Simulation summary

SiO2/Si(111) interface with a nearby oxygen vacancy, 1.0 Å into the amorphous SiO2 from interface 2, at a site bonded to 2 Si by TASK (remark: one site in one model; one charge is only metastable; the same calculation in HSE06 missed its lab check) => energy of the +1/0 charge transition level above the valence-band maximum of silicon -2.75 eV